According to CCSD(T)//ωB97X-D3(BJ), the gas-phase ion-pair formation e⁻ + Se(vinyl)Cl → Se(vinyl)⁺ (rearranged) + Cl⁻ + e⁻ (remark: not checked against measurements; a ground state's spin is unsure) has a thermochemical threshold at 0 K of 7.44 eV.
At the CCSD(T)//ωB97X-D3(BJ) level, the gas-phase ion-pair formation e⁻ + AlH(NMe2)2 → Al(NMe2)2⁺ + H⁻ + e⁻ (remark: not checked against measurements) shows a thermochemical threshold at 0 K of 9.26 eV.